Computed values

Q: What does r²SCAN with spin–orbit coupling give for AlCaFO$_{4}$Si (C2/c, monoclinic)?
A: The VB spin splitting is 0.00 meV, the valence-band spin-splitting coefficient α is 0.00 eV Å, the spin-orbit-induced spin splitting in the conduction band is 0.00 meV and the k-linear conduction-band spin-splitting coefficient is 0.00 eV Å.

Q: What does DFT (r2SCAN) give for Heusler Fe$_{2}$GaV?
A: The lightness in the CIE L*a*b* color space is 79, the CIELAB a* (+ red, − green) is -1, the b* (CIELAB color) is -4 and the CIELAB chroma C* is 4.

Q: What does r²SCAN+U give for MgMnCm$_{2}$O$_{6}$ (P2$_{1}$/c, monoclinic)?
A: The average electron effective mass is 8.10 m0.

Task: estimate the hybrid DFT (HSE06) result for K3Bi2ScTe6 (C2/m).
Answer: calculated band-gap energy 2.12 eV

Task: estimate the DFT (r2SCAN) result for BaIn$_{3}$Sr$_{2}$ (P4/mmm, tetragonal).
Answer: 5p-projected electron count per Ba site in the occupied bands 6.0, Ba 5p-band center vs. E$_{F}$ (occupied states) -14.05 eV, 5s-projected electron count per In site in the occupied bands 1.6, In 5s-band center vs. E$_{F}$ (occupied states) -5.10 eV, 5p-projected electron count per In site in the occupied bands 2.6 and In 5p-band center vs. E$_{F}$ (occupied states) -1.13 eV

Task: estimate the DFT (r2SCAN) result for LaO$_{3}$Rb$_{3}$ (Imma, orthorhombic).
Answer: ⟨q$_{Bader}$⟩(Rb) 0.79 e, ⟨q$_{Bader}$⟩(La) 1.97 e and ⟨q$_{Bader}$⟩(O) -1.44 e

Task: estimate the DFT (r2SCAN) result for Al$_{5}$Ba$_{2}$Cu$_{5}$ (Amm2, orthorhombic).
Answer: reflectance at 450 nm 56 %, reflectance at 550 nm 57 %, reflectance at 633 nm 60 % and reflectance at 650 nm 59 %

Task: estimate the DFT (r2SCAN) result for CsPN2 (C2/c).
Answer: zz component of the N electric-field-gradient tensor in its principal axis system 4.68 ×10²¹ V/m², EFG asymmetry parameter η at the N site 0.41, absolute value of the nuclear quadrupole coupling constant of nitrogen 2.31 MHz and frequency of the uppermost N NQR line 1.97 MHz